[AM05] CaSb2 (calcium diantimonide) (P21/m): density of electronic states g(E) within roughly 0.4 eV on either side of the Fermi level = 0.343 states/eV per atom
[PBEsol] NaInTe2 (P-4m2): enthalpy of formation = -0.5 eV atom⁻¹
[PET-OMAD-S+D3(BJ) (machine-learned potential)] ordered AlP0.2Sb0.8 (R3m): enthalpy of formation = -0.1 eV atom⁻¹
[HSE06] VTiSiC3 (P3m1), +1.2% shear strain between [11-20] and [1-100]: calculated band gap = 0.0 eV